According to HSE06-D3(BJ)//r²SCAN+rVV10, the reaction N-H* + SiCl4 → N-SiCl3* + HCl (first ligand exchange) on β-Si3N4(0001) with mixed NH2 (6.0 per nm²) and NH (6.0 per nm²) termination (slab model with a 1.50 nm² lateral cell) (remark: r2SCAN+rVV10 missed its lab check on barriers; a lower path may exist) has a transition-state energy (relative to the separated reactants) of -0.25 eV and a reverse barrier (from the adsorbed state) of 0.39 eV.